| crystal | symmetry | case | theory | remark | ΔE vs. Cm order [meV/atom] |
|---|---|---|---|---|---|
| Ge2Bi2Te5 | P1 | P1 order with 61% unlike pairs | PBE0 | doubtful: it includes the strain energy of another functional's geometry | 1.831 |
| CdAg2SiS3Te | P1 | - | PBEsol | - | -3.266 |
| ordered SiS1.5Se0.5 | P-1 | ordered P-1 structure with 0% unlike-atom pairs | rev-vdW-DF2 | - | -2.007 |
| ZrHfS2Se2 | P1 | - | rVV10 | - | 0.015 |
| GaAlBSb3 | Cm | P1 order with 57% unlike pairs | PET-OMat-S (machine-learned potential) | - | 23.83 |
| Ga2Al2N2PAs | Amm2 | ordered Amm2 structure with 50% unlike-atom pairs | MACE-MPA-0 (machine-learned potential) | doubtful: it relaxed to a cell whose proportions differ from the given one's by over 8% | -4.614 |
| SnCdCu2Se3Te | Ama2 | - | r2SCAN | - | 5.650 |
| Ag2HgSnS3Se | Pm | - | LDA | doubtful: it includes the strain energy of another functional's geometry | 73.17 |
| RhPd3La4 | P-1 | ordered P1 structure with 50% unlike-atom pairs | mBEEF | doubtful: it includes the strain energy of another functional's geometry | -2.954 |
| Ni9Nb4Ti2 | C2/m | - | HSE06 | doubtful: it includes the strain energy of another functional's geometry | 4.251 |
| Ag2BaSiS3Se | Cmc2_1 | - | mBEEF | doubtful: it includes the strain energy of another functional's geometry | 0.050 |
| Na2BaGeSSe3 | Cmc2_1 | - | HSE06 | - | -2.067 |